Formula	Symmetry	System	Functional	Remark	Result
CsRbTc2F12	R-3m, #166	-	r²SCAN	doubtful: two programs disagree under PBEsol	unit-cell parameter c 15.45 Å; average distance d_avg from Rb to the 12 nearest atoms 3.012 Å
ZrPbO4	C2/c, #15	S_O, 1 out of 16	HSE06	-	calculated maximum bandgap in the neighbourhood of the Fermi energy 2.454 eV; calculated energy gap between occupied and unoccupied states 2.454 eV